{"formula": "B in place of Ge or Si at the interface of Ti5Si3(0001) on Si0.5Ge0.5(111)", "case": "0.63×10¹⁴ per cm²", "xc": "DFT-r2SCAN", "remark": "another sort of site lies lower; the contact is strongly strained; the reference site may not be converged; an idealized interface; this method failed its lab check", "segregation energy (from the interior of Si0.5Ge0.5) [eV]": -1.21, "segregation energy (from the interior of Ti5Si3) [eV]": -2.26}
{"formula": "cubic InSb(110)/chalcopyrite ZnSnSb₂(110) heterojunction", "xc": "r2SCAN+rVV10 with dielectric-dependent hybrid r2SCAN band edges", "remark": "not checked against measurements", "valence offset (film less substrate) [eV]": -0.04, "conduction offset (film less substrate) [eV]": -0.29}